DFT results

Q: What does r²SCAN+rVV10 give for Bi8RhAs7S24 [P1]?
A: The theoretical density is 5.43 g/cm3, the energy above the convex hull of competing phases is 72 meV atom⁻¹ and the cohesive energy of the solid is 3.31 eV per atom.